Calculated properties

At the r2SCAN level, the (100) intermetallic Pt8Cd surface (I4/mmm) shows a work function Φ of 5.00 eV.
At the r2SCAN level, intermetallic Ti4VGa3 (I4/mmm) shows a bulk modulus B_0 of 137 GPa.
According to r2SCAN, B2 RhGa has a transport spin polarization (negative if minority spins dominate) of 0.00 %, a smallest unscreened plasma frequency for any polarisation direction of 5.32 eV, a plasma frequency maximized over polarization directions of 5.32 eV, a ρλ product of 14.3 10⁻¹⁶ Ω m², a ρλ along the best axis of 14.3 10⁻¹⁶ Ω m² and a ρ × λ (worst-case axis) of 14.3 10⁻¹⁶ Ω m².
At the RPBE level, the (10-11) surface of Y2Zn17 (R-3m) (slab: large) (remark: relaxed again to a volume 8% larger than its try's) shows a RPBE ΔE_ads(*Cl) of -1.52 eV.